Computed values

Calculations on the gold aluminum tungsten oxide AuAlWO6 (P2_1/m, No. 11) (ISPIN = 1) with r2SCAN yield a density of 7.70 g/cm³ and a cohesive energy of 5.46 eV/atom.
With r2SCAN, we obtain for the manganese cobalt germanide MnCoGe2 (Pmn2_1, No. 31) a density of 7.64 g/cm³, an energy above competing phases of 126 meV/atom, a cohesive energy of 3.98 eV/atom and a states at Fermi level of 0.43 per eV per atom.
Calculations on the tantalum manganese carbide Ta12Mn12C5 (F-43m, No. 216) (ISPIN = 1) with r2SCAN yield a density of 13.07 g/cm³, a cohesive energy of 6.10 eV/atom and a states at Fermi level of 1.197 per eV per atom.
Calculations on the indium molybdenum oxide InMoO (P-3, No. 147) with r2SCAN yield a density of 7.47 g/cm³, an energy above competing phases of 80 meV/atom, a cohesive energy of 4.62 eV/atom and a states at Fermi level of 0.36 per eV per atom.
With r2SCAN+rVV10, we obtain for AgGa4P3Se2 (P1, No. 1) a density of 4.88 g/cm³, an energy above competing phases of 28 meV/atom and a cohesive energy of 3.62 eV/atom.
With r2SCAN+rVV10, we obtain for the ruthenium vanadium oxide RuV2O7 (Cmcm, No. 63) a density of 3.81 g/cm³ and a cohesive energy of 5.73 eV/atom.
Calculations on the nickel palladium antimonide Ni3PdSb3 (R-3m, No. 166) with r2SCAN+rVV10 yield a density of 9.13 g/cm³, a cohesive energy of 4.21 eV/atom and a states at Fermi level of 0.51 per eV per atom.
With r2SCAN, we obtain for LaPt4Tl intermetallic (P6_3mc, No. 186) a density of 16.02 g/cm³, a cohesive energy of 5.54 eV/atom and a states at Fermi level of 0.301 per eV per atom.
With r2SCAN, we obtain for the technetium zinc silicide Tc2ZnSi3 (C2/c, No. 15) a density of 7.37 g/cm³, an energy above competing phases of 12 meV/atom and a cohesive energy of 5.13 eV/atom.
Calculations on Cu2Hg2SnSe5 (C2) with r2SCAN+rVV10 yield a density of 6.87 g/cm³, an energy above competing phases of 17 meV/atom, a cohesive energy of 2.97 eV/atom and a states at Fermi level of 0.01 per eV per atom.
Calculations on InSnGeN3 (Pmn2_1, No. 31) (ISPIN = 1) with r2SCAN+rVV10 yield a density of 6.39 g/cm³ and a cohesive energy of 4.18 eV/atom.
With r2SCAN, we obtain for the sodium copper cobalt selenide Na2CuCoSe2 (Pmma, No. 51) a density of 4.88 g/cm³, an energy above competing phases of 133 meV/atom, a cohesive energy of 3.26 eV/atom and a states at Fermi level of 0.09 per eV per atom.
Calculations on SrH2 (Fm-3m) with r2SCAN yield a density of 2.96 g/cm³ and a cohesive energy of 2.79 eV/atom. In experiments on SrH2 (Pnma), the cohesive energy is 2.69 eV per atom. In experiments on SrH2 (orthorhombic, Pnma), the density is 3.26 g/cm³.
Calculations on the sodium thulium antimonide Na3TmSb2 (Ia-3, No. 206) with r2SCAN yield a density of 4.22 g/cm³ and an energy above competing phases of 26 meV/atom.
With r2SCAN, we obtain for LiTi(CN2)2 (Pbcn, No. 60) a density of 2.64 g/cm³, an energy above competing phases of 102 meV/atom, a cohesive energy of 5.72 eV/atom and a states at Fermi level of 0.08 per eV per atom.
Calculations on AlCrGeSe5 (P-1, No. 2) with r2SCAN+rVV10 yield a density of 4.81 g/cm³, an energy above competing phases of 147 meV/atom and a cohesive energy of 3.68 eV/atom.
With r2SCAN, we obtain for the zirconium titanium manganese antimonide Zr3Ti3MnSb2 (P-62m, No. 189) a density of 6.64 g/cm³, an energy above competing phases of 10 meV/atom, a cohesive energy of 4.91 eV/atom and a states at Fermi level of 0.69 per eV per atom.
With r2SCAN+rVV10, we obtain for LaBiO2 (P21/m) a density of 7.23 g/cm³, an energy above competing phases of 91 meV/atom and a cohesive energy of 5.66 eV/atom.
With r2SCAN, we obtain for the scandium indium nitride Sc2InN3 (P-3m1, No. 164) a density of 5.79 g/cm³, an energy above competing phases of 84 meV/atom and a cohesive energy of 5.54 eV/atom.
Calculations on the strontium ruthenium oxide Sr3RuO5 (P4/mbm, No. 127) with r2SCAN yield a density of 5.59 g/cm³ and an energy above competing phases of 12 meV/atom.
Calculations on the yttrium cobalt selenide Y2CoSe (Cmcm, No. 63) with r2SCAN yield a density of 5.75 g/cm³, an energy above competing phases of 27 meV/atom, a cohesive energy of 4.94 eV/atom and a states at Fermi level of 0.40 per eV per atom.
Calculations on BiAlSe2F4 (C2/m, No. 12) with r2SCAN+rVV10 yield a density of 5.60 g/cm³, an energy above competing phases of 96 meV/atom, a cohesive energy of 4.30 eV/atom and a states at Fermi level of 0.05 per eV per atom.
With r2SCAN+U, we obtain for the lithium chromium titanium oxide Li11Cr3Ti4O18 (C2/m, No. 12) a density of 3.73 g/cm³ and an energy above competing phases of 1 meV/atom.
With r2SCAN+rVV10, we obtain for stannous fluoride (C2/c, No. 15) (ISPIN = 1) a density of 5.19 g/cm³ and a cohesive energy of 4.19 eV/atom. In experiments on SnF2 (monoclinic, C2/c), the density is 4.87 g/cm³ (293 K).